{"compound": "Ti3AlC", "space_group": "Cmcm", "system": "N substituting for C, 1 in 6", "method": "r2SCAN meta-GGA", "lattice constant a [Å]": 3.102, "lattice constant b [Å]": 10.81, "lattice constant c [Å]": 8.507, "mean distance from the doped site to its 6 nearest neighbours [Å]": 2.097, "change in volume per atom [%]": -0.656}
{"compound": "layered lithium niobite", "system": "substitutional tantalum impurity at the lithium site (Ta_Li), substitution level 1/8", "method": "r2SCAN meta-GGA", "lattice constant a [Å]": 2.933, "lattice constant c [Å]": 10.42, "mean distance from the doped site to its 6 nearest neighbours [Å]": 2.155, "change in volume per atom [%]": 1.927}
{"compound": "In2HgSe2Te2", "space_group": "#5", "system": "substitutional zinc impurity at the indium site (Zn_In) (site 1 of 2), substitution level 1/10", "method": "r2SCAN meta-GGA", "lattice constant a [Å]": 8.568, "lattice constant b [Å]": 11.97, "lattice constant c [Å]": 6.130, "mean distance from the doped site to its 4 nearest neighbours [Å]": 2.563, "change in volume per atom [%]": -1.794}
{"compound": "Au5Cr", "space_group": "#65", "system": "substitutional iron impurity at the chromium site (Fe_Cr), substitution level 1/4", "method": "r2SCAN meta-GGA", "lattice constant a [Å]": 4.151, "lattice constant b [Å]": 12.29, "lattice constant c [Å]": 4.028, "mean distance from the doped site to its 12 nearest neighbours [Å]": 2.862, "change in volume per atom [%]": -0.464}
{"compound": "InAsS3", "system": "substitutional phosphorus impurity at the arsenic site (P_As) in a sheet, substitution level 1/4", "method": "r2SCAN meta-GGA", "lattice constant a [Å]": 3.695, "lattice constant b [Å]": 6.326, "height between the outermost atoms [Å]": 6.392, "mean distance from the doped site to its 3 nearest neighbours [Å]": 2.191, "change in area per atom [%]": -0.629}
{"compound": "ordered In0.75Al0.25P0.5As0.5", "space_group": "#156", "method": "r2SCAN meta-GGA", "lattice constant a [Å]": 4.156, "lattice constant c [Å]": 13.72}
{"compound": "ordered ZnSiP1.5As0.5", "space_group": "#5", "method": "r2SCAN meta-GGA", "lattice constant a [Å]": 11.85, "lattice constant b [Å]": 5.423, "lattice constant c [Å]": 5.443}
{"compound": "PdEuP", "space_group": "#194", "system": "substitutional chlorine impurity at the phosphorus site (Cl_P), substitution level 1/8", "method": "GGA-PBEsol", "lattice constant a [Å]": 4.152, "lattice constant c [Å]": 7.983, "mean distance from the doped site to its 3 nearest neighbours [Å]": 2.539, "change in volume per atom [%]": 0.657}
{"compound": "GaPSe4", "space_group": "#112", "method": "HSE06+D3", "lattice constant a [Å]": 6.091, "lattice constant c [Å]": 9.231}
{"compound": "IrCo", "space_group": "Pnma", "method": "r2SCAN meta-GGA", "lattice constant a [Å]": 4.555, "lattice constant b [Å]": 4.220, "lattice constant c [Å]": 5.256, "density [g/cm³]": 16.51, "mean distance to the nearest neighbour [Å]": 2.591, "shortest distance between two atoms [Å]": 2.588}
{"compound": "Sn2Te5", "space_group": "C2/m", "method": "r2SCAN meta-GGA", "lattice constant a [Å]": 14.61, "lattice constant b [Å]": 4.317, "lattice constant c [Å]": 9.915, "density [g/cm³]": 5.637, "mean distance to the nearest neighbour [Å]": 2.879, "β of the conventional cell [°]": 124.5}
{"compound": "Al5GaAg", "space_group": "#123", "method": "r2SCAN meta-GGA", "lattice constant a [Å]": 3.950, "lattice constant c [Å]": 7.825}
{"compound": "TaAlSi", "system": "(0001) film, about 11 Å thick", "method": "GGA-PBEsol", "lattice constant a [Å]": 4.865, "lattice constant b [Å]": 8.426, "mean distance to the nearest neighbour [Å]": 2.622, "height between the outermost atoms [Å]": 8.975}
{"compound": "TiTaCo3Cu", "space_group": "R3m", "method": "r2SCAN meta-GGA", "lattice constant a [Å]": 4.762, "lattice constant c [Å]": 11.33}
{"compound": "WC-type NbN", "space_group": "P-6m2", "system": "Cr substituting for Nb, 1 in 18", "method": "r2SCAN meta-GGA", "lattice constant a [Å]": 2.942, "lattice constant c [Å]": 2.860, "mean distance from the doped site to its 6 nearest neighbours [Å]": 2.182, "change in volume per atom [%]": -1.319}
{"compound": "Zn2SeMoO7", "space_group": "#4", "method": "HSE06 hybrid DFT", "lattice constant a [Å]": 5.144, "lattice constant b [Å]": 8.505, "lattice constant c [Å]": 7.336}